DFT results

- Cu$_{3}$TaS$_{3}$Te (space group R3m): SCAN+rVV10 calculated smallest valence-to-conduction band gap at the same k-point 2.307 eV
- C$_{17}$H$_{10}$N$_{5}$O$_{8}$Te$_{4}$ (space group P-1): HSE06+D3(BJ) (remark: doubtful: the cell isn't fully relaxed) calculated smallest valence-to-conduction band gap at the same k-point 1.335 eV, hole effective mass m$_{h}$* harmonically averaged over directions 1.010 m_0, Voigt–Reuss–Hill shear modulus 5.03 GPa, E$_{Hill}$ 13.47 GPa, isotropic Poisson ratio (VRH) 0.339